Calculated properties

Compound	Symmetry	System	Theory	Remark	Result
Fe3As	Pm-3n	-	r2SCAN	-	DOS within ~0.2 eV of EF 0.563 states/eV per atom; DOS spin polarization near EF -35.54 %; Voigt–Reuss–Hill shear modulus 67.05 GPa; Young's modulus (Voigt–Reuss–Hill average) 173.4 GPa; largest atomic spin magnetic moment 2.764 Bohr magnetons; ΔE (vs. Pm-3m phase) 27.57 meV per atom
Nb4Mo3Co2	P-3m1	-	r2SCAN+rVV10	-	DOS within ~0.2 eV of EF 0.776 states/eV per atom; DOS spin polarization near EF 37.65 %; largest atomic spin magnetic moment 1.637 Bohr magnetons
AgFeRh4Al2 intermetallic	No. 123	-	r2SCAN+rVV10	-	DOS within ~0.2 eV of EF 0.411 states/eV per atom; DOS spin polarization near EF -25.95 %; largest atomic spin magnetic moment 3.446 Bohr magnetons
SbSe	No. 44	-1.5% (010) biaxial strain	TM	-	DOS within ~0.2 eV of EF 0.078 states/eV per atom
Mn3Pd3Pt2Ni2	P4mm	-	r2SCAN	doubtful	DOS within ~0.2 eV of EF 0.684 states/eV per atom
SnTe2 (tin telluride)	No. 166	-	TM	-	DOS within ~0.2 eV of EF 0.591 states/eV per atom; mean carrier speed at the Fermi energy 4.861 10⁵ m/s
V6Cu3Ag intermetallic	No. 38	(100) in-plane biaxial strain of +2%, no out-of-plane cell relaxation	PBEsol	-	DOS within ~0.2 eV of EF 0.837 states/eV per atom; elastic strain energy 12.55 meV per atom; average in-plane stress (tensile positive) 7.418 GPa
Hf6CoSe2	P-62m	+2.4% uniaxial strain along [1-100]	OFR2	-	DOS within ~0.2 eV of EF 0.526 states/eV per atom
BeCu4S5	R3m	+0.5% biaxial strain in the (11-20) plane	r2SCAN	-	DOS within ~0.2 eV of EF 0.637 states/eV per atom; elastic strain energy 0.286 meV per atom; average in-plane stress (tensile positive) 0.699 GPa
ZrCuGe (zirconium copper germanide)	No. 129	-	MS2	-	DOS within ~0.2 eV of EF 0.389 states/eV per atom
CuTi	Pm-3m	on the lattice of CuHf	WC	-	DOS within ~0.2 eV of EF 0.845 states/eV per atom; mean carrier speed at the Fermi energy 2.896 10⁵ m/s; DOS spin polarization near EF 3.33 %; largest atomic spin magnetic moment 0.536 Bohr magnetons
Ba2Pt3AgSn4	P-4m2	-	HSE06	-	DOS within ~0.2 eV of EF 0.407 states/eV per atom
S2Se2Sn3Te2	No. 156	-	r2SCAN	-	DOS within ~0.2 eV of EF 0.210 states/eV per atom
Zr4C3 (zirconium carbide)	No. 166	-	HSE06	-	DOS within ~0.2 eV of EF 0.269 states/eV per atom
CoNi2Se4 (cobalt nickel selenide)	No. 12	+1% (010) biaxial strain	vdW-DF-cx	-	DOS within ~0.2 eV of EF 0.658 states/eV per atom
WGeO4	P4/mmm	at 3 GPa	PBEsol	-	DOS within ~0.2 eV of EF 0.532 states/eV per atom
TaW2Al5 intermetallic	No. 123	-	optB88-vdW	-	DOS within ~0.2 eV of EF 0.699 states/eV per atom
Sc4PdCu2Ga	R-3m	-	LDA (VWN)	-	DOS within ~0.2 eV of EF 0.774 states/eV per atom
Mg4Sc5Ni intermetallic	No. 123	uniaxial strain ε = +1% along [001]	PBEsol	-	DOS within ~0.2 eV of EF 1.023 states/eV per atom; elastic strain energy 0.200 meV per atom; uniaxial stress σ (positive in tension) 0.359 GPa
RuPd4IrSi3 (ruthenium palladium iridium silicide)	No. 38	-	PBEsol	-	DOS within ~0.2 eV of EF 0.592 states/eV per atom; Voigt–Reuss–Hill shear modulus 61.29 GPa; Young's modulus (Voigt–Reuss–Hill average) 167.8 GPa; Poisson's ratio (Voigt–Reuss–Hill average) 0.369; longitudinal acoustic velocity (polycrystalline average) 5.265 km s⁻¹; transverse sound velocity vt of the polycrystalline aggregate 2.397 km s⁻¹
C2CrN2Ti3	No. 156	-	WC	-	DOS within ~0.2 eV of EF 0.624 states/eV per atom
Sn3InN	Pm-3m	-	LDA	-	DOS within ~0.2 eV of EF 0.529 states/eV per atom
body-centered cubic Ru	-	-	MS-PBEl	-	DOS within ~0.2 eV of EF 1.802 states/eV per atom; mean carrier speed at the Fermi energy 3.916 10⁵ m/s; E − E_fcc 554.8 meV per atom
Hf2Zr3N4 (hafnium zirconium nitride)	No. 164	(0001) in-plane biaxial strain of +3%, no out-of-plane cell relaxation	PBEsol	doubtful: the average over energy may be far from the value at the Fermi level itself, and can even change the other way	DOS within ~0.2 eV of EF 0.565 states/eV per atom